Computed values

With r²SCAN+rVV10 shifted to the HSE06 gap, we obtain for C32H24Br4N8O10Zn (P-1) a n at 589 nm along the indicatrix axis 52° from the crystallographic c axis of 1.61, a real part of the refractive index at 589 nm with the electric field 29° off the b axis of 1.97 and an index of refraction at 26° to the a-axis for a wavelength of 589 nm of 2.16.

With DFT (r2SCAN), we obtain for GaZnAg2 (#44) a reflectance at 450 nm of 74 %, a reflectance at 550 nm of 76 %, a reflectance at 633 nm of 72 % and a reflectance at 650 nm of 72 %.